crystal, space group, method, result
C14H13N3O4S, P-1, r²SCAN+rVV10, m*h (2° off [110]) 2.1 m₀; hole effective mass at 4 degrees from the direction perpendicular to the ab plane 7.3 m₀; hole effective mass at 22° from the a axis 30 m₀
BaYZn3CoO7, Cmc21, r²SCAN+U, effective hole mass parallel to a 1.0 m₀; hole effective mass along [001] 14 m₀; b-axis hole effective mass 27 m₀
Ca2Ta2O7, Cmc21, r2SCAN, effective hole mass parallel to a 1.2 m₀; hole effective mass along [001] 5.7 m₀
Cs3La2BiSe6, C2/m, r²SCAN+rVV10, b-axis hole effective mass 1.4 m₀; hole effective mass at 4° from the a axis 1.5 m₀; hole effective mass at 4 degrees from the direction perpendicular to the ab plane 7.8 m₀
AlHTe, P1, r²SCAN+rVV10, hole effective mass at 16 degrees from the direction perpendicular to the ab plane 2.1 m₀; hole effective mass at 10° from the normal to the bc plane 3.1 m₀; effective mass of holes at 15° to the b-axis 3.1 m₀
BaAl2Se4, P4/nbm, r²SCAN+rVV10, in-plane (ab) hole effective mass 1.0 m₀; hole effective mass along [001] 1.5 m₀
InAlP2Se8, P222, r²SCAN+rVV10, b-axis hole effective mass 1.2 m₀; hole effective mass along [001] 1.4 m₀; effective hole mass parallel to a 1.8 m₀
NaHgAlCl4, P21/m, r²SCAN+rVV10, b-axis hole effective mass 1.2 m₀
C2H8ClNS, P21/c, r²SCAN+rVV10, hole effective mass along [001] 4.3 m₀; b-axis hole effective mass 24 m₀
K2IrAgH6, P-3m1, r2SCAN, in-plane (ab) hole effective mass 24 m₀; hole effective mass along [001] 8.3 m₀
Li4IrO5, P-1, r2SCAN, effective mass of holes at 13° to the ac-plane normal 7.0 m₀; mh* (7° from c) 15 m₀; hole effective mass at 6° from the normal to the bc plane 16 m₀
PtC8H12S4, P-1, r²SCAN+rVV10, m*h (8° off [1−1−1]) 0.47 m₀; m*h (12° off [11−1]) 1.2 m₀; hole effective mass at 18° from the a axis 2.8 m₀
Na2MnGeS4, I-4, r2SCAN, in-plane (ab) hole effective mass 5.8 m₀; hole effective mass along [001] 13 m₀
BaAg2ZrBr8, P-1, r²SCAN+rVV10, mh* (5° from c) 2.0 m₀; effective mass of holes at 8° to the ac-plane normal 3.8 m₀; hole effective mass at 9° from the a axis 17 m₀
RbBe2VF8, R-3, r²SCAN+U, in-plane (ab) hole effective mass 30 m₀
PtS2Cl6, P-1, r²SCAN+rVV10, hole effective mass at 4° from the a axis 1.1 m₀; effective mass of holes at 21° to the b-axis 12 m₀